Calculated properties

At the DFT (r2SCAN) level, orthorhombic In2 Pd3 Sn1 Y3 [Amm2, orthorhombic] shows an unscreened Drude plasma frequency ħω_p of 3.61 eV, a lowest principal unscreened plasma frequency of 2.56 eV, a ħω of the lowest plasmon of 12.53 eV, a solar absorptance of an opaque sample of 47 %, a T_lum (film thickness 10 nm) of 26 % and a bandwidth of hyperbolic dispersion of 0.00 eV.